Simulation summary

SiH4 adsorbed on Cl-precovered Ir(111) with 7.8 Cl atoms per nm², 1.03 nm² cell / rev-vdW-DF2 (remark: a pose with a barely broken bond is lower; an adsorbed state may be short-lived; only a state on top of the layer, and a chemisorbed one may have been missed; it may split as it lands; the search may have missed a lower arrangement of the layer) / net charge of the adsorbed species by Bader analysis 0.01 e / ΔΦ (after minus before adsorption) -0.02 eV / highest harmonic wavenumber of the adsorbate 2178 1/cm
Ta(NMe2)5 adsorbed on bare β-Si3N4(0001), coverage 0.67 per nm², intact / r²SCAN+rVV10 (remark: the surface is metastable, as it has a lower form; at best metastable, as a reacted form is lower in r2SCAN+rVV10) / net charge of the adsorbed species by Bader partitioning -0.14 e / adsorption-induced vacuum level shift -1.87 eV
adsorbed I atom on Ru(0001) in the presence of preadsorbed ethylcyclopentadienyl (1.9 nm⁻²), 1.59 nm² cell / rev-vdW-DF2 / net charge of the adsorbed species by Bader analysis -0.25 e / ΔΦ (after minus before adsorption) -0.06 eV / highest harmonic wavenumber of the adsorbate 117 1/cm
CH2CH adsorbed on Al/Cu-terminated θ-CuAl2(101) / rev-vdW-DF2 / net charge of the adsorbed species by Bader analysis -0.78 e / adsorption-induced work function change at a coverage of one adsorbate per 1.41 nm² -0.18 eV / highest harmonic wavenumber of the adsorbate 3076 1/cm
CpH adsorbed on Ni-terminated δ-Ni2Si(100) (axes b < a < c) precovered with 15.3 Si per nm², 1.05 nm² cell / rev-vdW-DF2 / net charge of the adsorbed species by Bader analysis -1.01 e / ΔΦ (after minus before adsorption) -0.48 eV / highest harmonic wavenumber of the adsorbate 3119 1/cm
SiMe3Cl adsorbed on bare tetragonal W2N(001), of the β-Mo2N type, coverage 0.68 per nm², intact / r²SCAN+rVV10 (remark: the surface is metastable, as it has a lower form; at best metastable, as a reacted form is lower in r2SCAN+rVV10) / net charge of the adsorbed species by Bader partitioning -0.05 e / change in surface work function due to the adsorbate -0.87 eV
Si2H6 on the pristine bixbyite Y2O3 (111) surface, coverage 0.52 per nm², intact / r²SCAN+rVV10 (remark: at best metastable, as a reacted form is lower in r2SCAN+rVV10; some Bader basins are ill defined) / net charge of the adsorbed species by Bader partitioning 0.01 e
NO on an initially clean (100) surface of MgO, coverage 0.71 per nm², intact / r²SCAN+rVV10 / net charge of the adsorbed species by Bader partitioning -0.17 e / adsorption-induced vacuum level shift 0.12 eV / absolute Hirshfeld spin moment of the adsorbate 0.96 Bohr magnetons
SiH3 adsorbed on Si-terminated NbSi2(10-12) precovered with 9.1 Cl per nm², 1.53 nm² cell / rev-vdW-DF2 (remark: the surface itself rearranges; the layer rearranges into a lower form than its reference; an adsorbed state may be short-lived; the layer has a lower arrangement that the search missed; the search may have missed a lower arrangement of the layer; may include a further rebuilding of the surface) / net charge of the adsorbed species by Bader analysis 0.17 e / ΔΦ (after minus before adsorption) -0.07 eV / highest harmonic wavenumber of the adsorbate 2249 1/cm
cyclo[CH2CH2CH2CHCHCH] surface species on rhodium (100) / rev-vdW-DF2 / net charge of the adsorbed species by Bader analysis -0.03 e / adsorption-induced work function change at a coverage of one adsorbate per 1.16 nm² -0.96 eV / highest harmonic wavenumber of the adsorbate 3022 1/cm
C2H5 on Mo(110) with preadsorbed ethylbenzene (1.7 molecules/nm²), 1.75 nm² cell, PhEt: ethylbenzene / rev-vdW-DF2 (remark: the search may have missed a lower arrangement of the layer) / net charge of the adsorbed species by Bader analysis -0.54 e / ΔΦ (after minus before adsorption) -0.11 eV / highest harmonic wavenumber of the adsorbate 3006 1/cm
Ti(C6H6)2 on Si-terminated C54 TiSi2(111) with 5.5 preadsorbed I atoms per nm², 1.82 nm² cell / rev-vdW-DF2 / net charge of the adsorbed species by Bader analysis 0.91 e / ΔΦ (after minus before adsorption) -1.53 eV / highest harmonic wavenumber of the adsorbate 3128 1/cm
Cu(vtms) adsorbed on Al/Cu-terminated η2-CuAl(001) (axes b < c < a), vtms: vinyltrimethylsilane, SiC5H12 / rev-vdW-DF2 / net charge of the adsorbed species by Bader analysis -1.39 e / adsorption-induced work function change at a coverage of one adsorbate per 1.23 nm² -0.15 eV / highest harmonic wavenumber of the adsorbate 3010 1/cm
Si2Cl6 adsorbed on Si-terminated Mo3Si(110) precovered with 5.2 I per nm², 1.35 nm² cell / rev-vdW-DF2 / net charge of the adsorbed species by Bader analysis -0.06 e / ΔΦ (after minus before adsorption) -0.07 eV / highest harmonic wavenumber of the adsorbate 592 1/cm
Ti(NH3)CpCl adsorbed on N/Ti-terminated TiN(100) / rev-vdW-DF2 / net charge of the adsorbed species by Bader analysis 0.11 e / adsorption-induced work function change at a coverage of one adsorbate per 1.07 nm² -0.21 eV / highest harmonic wavenumber of the adsorbate 3416 1/cm
MoCl5 adsorbed on chlorinated monoclinic HfO2(-111), with 2.3 terminal Cl and 6.9 bridging Cl per nm², coverage 0.76 per nm², intact / r²SCAN+rVV10 / net charge of the adsorbed species by Bader partitioning -0.07 e / adsorption-induced vacuum level shift 0.44 eV / absolute Hirshfeld spin moment of the adsorbate 0.98 Bohr magnetons
CH2C(CH2)NH2 adsorbed on the (100) facet of NiAl with Al as the terminating layer / rev-vdW-DF2 / net charge of the adsorbed species by Bader analysis -0.82 e / adsorption-induced work function change at a coverage of one adsorbate per 1.0 nm² -0.66 eV / highest harmonic wavenumber of the adsorbate 3504 1/cm
SiH3SiH2 adsorbed on Si-terminated TaSi2(10-12) precovered with 17.7 Ta per nm², 1.53 nm² cell / rev-vdW-DF2 (remark: the surface itself rearranges; a bond is so stretched that an adsorbate may be little more than its pieces; the layer has a lower arrangement that the search missed) / net charge of the adsorbed species by Bader analysis -1.56 e / ΔΦ (after minus before adsorption) 0.09 eV / highest harmonic wavenumber of the adsorbate 2070 1/cm
Ta(NMe2)5 adsorbed on fluorinated wurtzite ZnO(10-10), with 11.9 F per nm², coverage 0.50 per nm², intact / r²SCAN+rVV10 (remark: the gap nearly closes, so it's sensitive to the cell and method; the surface is metastable, as it has a lower form; a bond of the surface opens) / net charge of the adsorbed species by Bader partitioning 0.37 e / adsorption-induced vacuum level shift -1.36 eV
CCCHCHCC on Si/Ti-terminated Ti5Si3(0001) / rev-vdW-DF2 (remark: the program warned about an electronic state) / net charge of the adsorbed species by Bader analysis -3.76 e / adsorption-induced work function change at a coverage of one adsorbate per 1.44 nm² -0.07 eV / highest harmonic wavenumber of the adsorbate 3042 1/cm
cyclo[C(CH)CCHCHCH] adsorbed on Si-terminated ZrSi2(021) (axes c < a < b) / rev-vdW-DF2 / net charge of the adsorbed species by Bader analysis -1.93 e / adsorption-induced work function change at a coverage of one adsorbate per 0.92 nm² -0.49 eV / highest harmonic wavenumber of the adsorbate 3130 1/cm
WF6 adsorbed on the clean Re(0001) surface, coverage 0.95 per nm², intact / r²SCAN+rVV10 (remark: partly dissociated, with a bond stretched by over 18%; at best metastable, as a reacted form is lower in r2SCAN+rVV10) / net charge of the adsorbed species by Bader partitioning -1.30 e / change in surface work function due to the adsorbate 0.79 eV
HCl adsorbed on Si-terminated CoSi2(111) precovered with 9.9 Cl per nm², 1.12 nm² cell / rev-vdW-DF2 (remark: the surface itself rearranges; the layer rearranges into a lower form than its reference; the layer has a lower arrangement that the search missed; may include a further rebuilding of the surface) / net charge of the adsorbed species by Bader analysis -0.02 e / ΔΦ (after minus before adsorption) 0.23 eV / highest harmonic wavenumber of the adsorbate 2697 1/cm
SiH2(NHtBu)2 adsorbed on hydroxylated bixbyite In2O3(111), with 3.4 bridging OH per nm², coverage 0.56 per nm², intact / r²SCAN+rVV10 (remark: at best metastable, as a reacted form is lower in r2SCAN+rVV10) / net charge of the adsorbed species by Bader partitioning 0.23 e / adsorption-induced vacuum level shift -0.09 eV